DFT results

| crystal | system | method | electron affinity [eV] |
|---|---|---|---|
| scotlandite (PbSO3) | (010) slab, 8.0 Å thick | revTPSS | 3.25 |
| β-As2Te3 | freestanding sheet, number of layers: 1 | MVS | 4.03 |